According to r2SCAN+rVV10, an MFM capacitor at 0 V (ferroelectric: Pca21 Hf0.5Zr0.5O2 (001), both electrodes: Si-terminated CoSi2 (001)) (8 cation planes thick, ordered alloy, fluorite-type CoSi2 strained to fit the film, abrupt single-domain model, polarization counted from cubic fluorite, with 1/2 H added for each outermost cation at its top interface, polarized away from the top interface, at the interface that the polarization points away from) (remark: not checked against measurements; the electrode is strained by up to 5.1%) has a furthest extent of the film's oxygen beyond its last cation layer towards the electrode of 1.27 Å.